Calculated properties

formula, symmetry, functional, calculated VBM–CBM gap [eV], measured
Br1 Cs1 I2 Pb1, I4/mcm, HSE06, 2.15, -
Li1 S1 Sb1 Se1, Cc, HSE06, 0.31, -
V3CoRu2, Cmmm, r2SCAN, 0.00, -
Ba3Au2Sn2, C2/m, r2SCAN, 0.00, -
Ge1 Na2 Te4 Zr1, P2/m, r2SCAN+rVV10, 0.22, -
Cl3 Ni1, P312, HSE06, 1.77, -
Ag1 Ga1 Ge2 Se6, Cc, HSE06, 2.16, "Ag1 Ga1 Ge2 Se6 (phase not stated): optical gap = 2.29 eV (single crystal, 150 K)"
rhombohedral BaBiO3, R-3, GW (G₀W₀@r2SCAN), 0.80, -
Ag1 I1 O6 Sr1, P312, HSE06, 1.86, -
CsRbCdF4, I4mm, HSE06, 6.01, -
C4H17N2O12P3Zn2, Pc, HSE06, 6.66, -
Ba2LaSbO6, Pn-3, HSE06, 5.81, -
Co3 Ir1 Ni12, P4/mmm, r2SCAN, 0.00, -
Ca1 Sn2 Zn2, C2/m, r2SCAN, 0.00, -
Ir1 La1 P2 Ru1, I-4m2, r2SCAN, 0.00, -
SrSnVO5, C2/c, HSE06, 2.77, -
Ba1 Ge1 Pt3 Si1, Cmcm, HSE06, 0.00, -
In1 Pt1 Sb1, P4/nmm, r2SCAN, 0.00, -
Cs1 Eu1 S4 V1, P2_1/m, r2SCAN+rVV10, 0.17, -
Mg1 Se2 Zn1, Cm, HSE06, 3.00, -
Ba1 Ga2 S2 Se2, Cccm, HSE06, 3.16, -
CsPb2F5, I4/mmm, r2SCAN+rVV10, 4.07, -
ZnSnSi2O6, C2/c, HSE06, 4.25, -
Rb3La3ZrSe8, R-3m, HSE06, 2.46, -